Computed values

HSE06 gives Ir5Ni [P4/mmm] (+1% biaxial strain in the (110) plane) (remark: without LO-TO splitting) a highest phonon wavenumber at q = 0 (without LO–TO splitting) of 259 cm-1. PBEsol predicts that Mg5Y [Cmmm] (+2.4% shear strain between [001] and [100]) (remark: without LO-TO splitting) has a highest phonon wavenumber at q = 0 (without LO–TO splitting) of 235 cm-1. MACE-MPA-0 (machine-learned potential) predicts that WO3 [P-421m] (-0.75% biaxial strain in the (001) plane) (remark: without LO-TO splitting) has a highest phonon wavenumber at q = 0 (without LO–TO splitting) of 997 cm-1. PBEsol gives monoclinic Pb2Sn3HgTe6 [Cm] (remark: without LO-TO splitting) a highest phonon wavenumber at q = 0 (without LO–TO splitting) of 115 cm-1. r2SCAN+D3(BJ) predicts that TaNbPt2S6Se2 [Cm] (remark: without LO-TO splitting) has a highest phonon wavenumber at q = 0 (without LO–TO splitting) of 415 cm-1. r²SCAN predicts that tetragonal ordered Hf0.5Ti0.5Au [P4mm] ((001) in-plane biaxial strain of -2.25%) (remark: without LO-TO splitting) has a highest phonon wavenumber at q = 0 (without LO–TO splitting) of 258 cm-1. r²SCAN gives tetragonal VFe2Cu [I-4m2] (constrained to the VCuPd2 lattice) (remark: doubtful; without LO-TO splitting) a highest phonon wavenumber at q = 0 (without LO–TO splitting) of 232 cm-1. r²SCAN predicts that orthorhombic SnCSi [Imm2] (remark: without LO-TO splitting) has a highest phonon wavenumber at q = 0 (without LO–TO splitting) of 613 cm-1. PBEsol gives RbAg2AuS2 [C2/m] (+0.8% biaxial strain in the (010) plane) (remark: without LO-TO splitting) a highest phonon wavenumber at q = 0 (without LO–TO splitting) of 354 cm-1. rVV10 predicts that rhombohedral HfSn2S6 [R-3] (remark: without LO-TO splitting) has a highest phonon wavenumber at q = 0 (without LO–TO splitting) of 311 cm-1. SevenNet-0 (machine-learned potential) gives tetragonal TiNbO4 [I-4m2] (+2% [001] uniaxial strain, lateral dimensions fixed) (remark: without LO-TO splitting) a highest phonon wavenumber at q = 0 (without LO–TO splitting) of 452 cm-1. PBEsol predicts that tetragonal Ge2N2O [I4/mmm] (remark: without LO-TO splitting) has a highest phonon wavenumber at q = 0 (without LO–TO splitting) of 929 cm-1.